amorphous-phase InGaZnO₄, O atom (bonded to 3 Ga; 2.98 Å from the defect) at interstitial H (charge -1; as a hydroxyl; nearest metals Ga at 2.4 Å, Ga at 2.5 Å, Zn at 2.8 Å, Ga at 2.9 Å and Ga at 3.1 Å) | LAK on r²SCAN geometries (remark: such values missed their lab check; a learned potential made the glass; metals trap two of the electrons, and in HSE06 such forms are almost never as stable as charge +1) | quadrupole coupling C_Q of ¹⁷O 4.47 MHz